| Formula | Case | Theory | Remark | Result |
|---|---|---|---|---|
| otherwise H-covered Si(001)-2×1 | reaction GeCl4(g) → GeCl3* + Cl* (dissociative adsorption) at the two atoms of one dimer (bare Si and bare Si), 2.36 nm² cell | transition-state theory on rev-vdW-DF2//r²SCAN+rVV10 | r2SCAN+rVV10 missed its lab check on barriers | base-10 logarithm of the per-site rate (s⁻¹, per free site) of barrier crossing from the gas at 1 Torr and 400 °C 2.8; base-10 logarithm of the per-site rate (s⁻¹, per free site) of barrier crossing from the gas at 1 Torr and 600 °C 2.6; base-10 logarithm of the per-site rate (s⁻¹, per free site) of barrier crossing from the gas at 1 Torr and 800 °C 2.5; base-10 logarithm of the per-site rate (s⁻¹, per free site) of barrier crossing from the gas at 1 Torr and 1000 °C 2.5; log₁₀ of the first-order rate constant for reaction from the adsorbed state, in s⁻¹, at 400 °C 11.0; log₁₀ of the first-order rate constant for reaction from the adsorbed state, in s⁻¹, at 600 °C 11.3 |
| Si0.5Ge0.5(100)-(2×1), with one H on each dimer atom | etch step (*Ge)2(*SiH)GeH + HF(g) → (*Ge)2GeHF + *SiH2 (HF breaking the Ge-Si dimer bond), 1.22 nm² cell | transition-state theory on HSE06-D3(BJ)//r²SCAN+rVV10 | r2SCAN+rVV10 missed its lab check on barriers; one random arrangement of the alloy | log10 of the rate per empty site in s⁻¹ for gas-phase reactant at 1 Torr crossing the barrier at 25 °C -20.2; log10 of the rate per empty site in s⁻¹ for gas-phase reactant at 1 Torr crossing the barrier at 250 °C -10.1; log10 of the rate per empty site in s⁻¹ for gas-phase reactant at 1 Torr crossing the barrier at 600 °C -4.6; log10 of the first-order rate constant in s⁻¹ for reaction of the adsorbed reactant at 25 °C -13.2 |
| clean Si(001)-(2×1) with a single substitutional C in the top layer, at the nearest equivalent site not directly bonded to the reaction site | reaction SiH3CH3(g) → SiH2CH3* + H* (dissociative adsorption) at the two atoms of one dimer (bare Si and bare Si), cell cross-section 2.36 nm² parallel to the surface | transition-state theory on HSE06-D3(BJ)//r²SCAN+rVV10 | r2SCAN+rVV10 missed its lab check on barriers | base-10 logarithm of the per-site rate (s⁻¹, per free site) of barrier crossing from the gas at 1 Torr and 400 °C 4.2; base-10 logarithm of the per-site rate (s⁻¹, per free site) of barrier crossing from the gas at 1 Torr and 600 °C 3.7; base-10 logarithm of the per-site rate (s⁻¹, per free site) of barrier crossing from the gas at 1 Torr and 800 °C 3.4; base-10 logarithm of the per-site rate (s⁻¹, per free site) of barrier crossing from the gas at 1 Torr and 1000 °C 3.3; log₁₀ of the first-order rate constant for reaction from the adsorbed state, in s⁻¹, at 400 °C 10.4; log₁₀ of the first-order rate constant for reaction from the adsorbed state, in s⁻¹, at 600 °C 10.8 |
| α-cristobalite SiO2(101) with 4.9 single silanols per nm² | reaction O-SiH3* + H2O2 → O-SiH2(OH)* + H2O (oxidant's insertion; following O-H* + SiH3(NiPr2) → O-SiH3* + HNiPr2; the grafted Si is bonded to one O of the surface), 1.63 nm² cell | transition-state theory on rev-vdW-DF2//r²SCAN+rVV10 | not checked against measurements | base-10 logarithm of the per-site rate (s⁻¹, per free site) of barrier crossing from the gas at 1 Torr and 100 °C 1.8; base-10 logarithm of the per-site rate (s⁻¹, per free site) of barrier crossing from the gas at 1 Torr and 200 °C 1.5; base-10 logarithm of the per-site rate (s⁻¹, per free site) of barrier crossing from the gas at 1 Torr and 300 °C 1.3; base-10 logarithm of the per-site rate (s⁻¹, per free site) of barrier crossing from the gas at 1 Torr and 400 °C 1.2; base-10 logarithm of the rate constant (s⁻¹) at 100 °C, with an intermediate as the initial state -7.2; base-10 logarithm of the rate constant (s⁻¹) at 200 °C, with an intermediate as the initial state -3.3 |